DFT results

Calculations on a (0001) slab of NiSn3 (P63/m, hexagonal) (film thickness 7.9 Å) with rVV10 yield a work function of 4.23 eV.
With r²SCAN, we obtain for a neutral K-site vacancy (VK) (9-fold site) in K7TaAs4 (Pmn21, orthorhombic) (24-atom cell, chemical potentials of the pure elements) a formation energy of 1.10 eV.
With PET-OMat-S (machine-learned potential), we obtain for the (001) surface of CoCr2Se4 (C2/m) (16.3 Å film) a surface energy of 1.04 J/m².
Calculations on the (010) surface of HgIn2PbCl4 (C2/m) (4.3 Å film) with r²SCAN yield a surface energy of 0.15 J/m².
With r²SCAN, we obtain for the (0001) surface of Fe3Co4Ge2 (P-3m1) (14.8 Å film) a surface energy of 2.32 J/m².
Calculations on Hf2TaSe3Te3 (P3m1) with r2SCAN+D3(BJ)-ATM yield a density of states within about 0.4 eV of the Fermi level of 0.335 states/eV per atom.
With PBEsol, we obtain for In2Ga3PAs4 (Imm2, orthorhombic) a volume of 24.2 Å³ per atom.
Calculations on a neutral H interstitial in BeCdHgTe3 (Cm) (36-atom cell, from the pure elements) with r2SCAN+SOC (remark: doubtful: it includes the strain energy of another functional's geometry) yield a formation energy of 1.76 eV.
With r²SCAN, we obtain for CuNbO3 (R-3, rhombohedral) (remark: doubtful) an electron effective mass of 2.50 electron masses.
Calculations on a (010) slab of RuIrCo4 (Amm2, orthorhombic) (film thickness 5.2 Å) with r²SCAN (remark: doubtful: it includes the strain energy of another functional's geometry) yield a surface energy of 2.64 J/m².
Calculations on a neutral Ti-site vacancy (VTi) in titanium orthosilicate (P63mc, hexagonal) (36-atom cell, chemical potentials of the pure elements) with SevenNet-l3i5 (machine-learned potential) yield a formation energy of 16.73 eV.
Calculations on a P-for-Se substitution (PSe) (site 2 of 4) in Cd3SSe2 (P3m1, trigonal) (8.33% P-doped) with PBEsol+D3 (remark: doubtful: the moment doesn't fit the electron count, so bands are partly filled on this k-mesh) yield a net spin moment of the cell of 0.555 μB and a largest spin moment on one atom of 0.172 μB.
Calculations on a Ga-for-Sn substitution (Ga_Sn) (site 2 of 3) in VSn3S6Se2 (P2/m, monoclinic) (on 1 of 6 sublattice sites) with r²SCAN (remark: doubtful: it includes the strain energy of another functional's geometry) yield a substitution energy of 0.32 eV.
Calculations on a (001) film of TaV5W6 (≈13-Å-thick layer, film plane {110} in the underlying cubic frame, outermost V exchanged for Hf) with HISS yield a work function of 5.08 eV.
Calculations on an Ag-for-Mg substitution (AgMg) in MgLaSn (P63/mmc, hexagonal) (on 1 of 12 sublattice sites) with r²SCAN yield a density of states within about 0.4 eV of the Fermi level of 0.506 states/eV per atom.
With r2SCAN+rVV10, we obtain for a neutral Ba-site vacancy (VBa) in barium hafnium sulfide (R-3c, rhombohedral) (30-atom supercell) (remark: doubtful: the moment doesn't fit the electron count, so bands are partly filled on this k-mesh) a net spin moment of the cell of 1.82 μB and a largest spin moment on one atom of 0.257 μB.